tetragonal Mg4HfAg5 [P4/mmm], (101) surface, 9.4 Å thin film | DFT (PBEsol) | electron work function: 3.80 eV
rhombohedral Fe6Si [R-3m], chromium substitutional on iron (next to 8 Fe), 1 of 24 replaced | DFT (PBEsol) (remark: doubtful) | electronic density of states near the Fermi level (within about 0.4 eV): 0.890 states/eV per atom | spin polarization near E_F: 24.89 % | net spin magnetic moment per cell: 43.27 μ_B | maximum site-projected spin moment: 2.387 μ_B